Calculated properties

Crystal & Space group & lab value & Functional & E$_f$ [eV atom⁻¹] \\
\hline
AgCu$_2$VSe$_4$ & P$\bar{4}$2m, No. 111 & - & r2SCAN meta-GGA & -0.53 \\
chalcopyrite CdGeAs$_2$ & I$\bar{4}$2d, No. 122 & formation enthalpy -64.8 kJ/mol, or -0.168 eV/atom & r2SCAN meta-GGA & -0.15 \\
Mo$_2$RuAl$_4$B$_2$ & I$\bar{4}$m2, No. 119 & - & r2SCAN meta-GGA & -0.57 \\
TaP & P$\bar{6}$m2, No. 187 & - & r2SCAN meta-GGA & -1.02 \\